With optB88-vdW//rev-vdW-DF2, we obtain for the reaction MoH(Cp)* → MoH* + (Cp)* on Mo(110) (remark: this method puts whole depositions too far uphill) a reaction energy E_rxn, non-interacting separate adsorbates of 0.17 eV. Calculations on the reaction HfCl4 → HfCl3* + Cl* at a full inhibitor layer of butanethiol (bound by BuSH → C4H9S* + H*; 0.7 per nm²) on dehydrated a-SiO2 (1.4 free OH nm⁻², strained and exposed Si) (1.45 nm² cell) with HSE06-D3(BJ)//r²SCAN+rVV10 (remark: not checked against measurements; one patch of a glass that a learned potential made; the slab has a lower form) yield an energy of the adsorbed products relative to the separated reactants of -1.33 eV. Calculations on the reaction Si-Si + HF → Si-F + H-Si of one molecule with one Si-Si bond in SiN:H (Si-rich, amorphous, H content 13 at.%, model Si52N56H16) (at one 2.33 Å bond picked as typical, with the attacked Si bonded to 3 N and 1 Si, and the leaving Si to 2 N and 2 Si at angles of 102°, 111° and 134° to the bond) with r²SCAN+rVV10 (remark: this method missed its lab check on reaction energies; the glass is a bond-switching model) yield a ΔE_rxn (vs. free molecule + empty glass, negative = favourable) of -1.21 eV. Calculations on the reaction AlCpCl* → Al(Cp)* + Cl* on Al-terminated RuAl(100) with r²SCAN+rVV10//rev-vdW-DF2 (remark: this method puts whole depositions too far uphill) yield a reaction energy E_rxn, non-interacting separate adsorbates of 0.55 eV.